According to harmonic transition-state theory on RPBE//rev-vdW-DF2, Ir(CH<sub>2</sub>CHCH<sub>2</sub>)(CO)<sub>3</sub>* → Ir(CO)<sub>3</sub>* + CH<sub>2</sub>CHCH<sub>2</sub>* on NH-precovered Ir(211) (7.7 NH/nm²) (1.82 nm² of surface per periodic cell) (remark: the barrier may be far too high, as the path may not begin at the reactant's lowest pose; may be too fast, as any rise to the separated fragments isn't counted) has a log10 of the reaction probability per collision from the gas (300 °C, if the layer doesn't block it) of -19.3.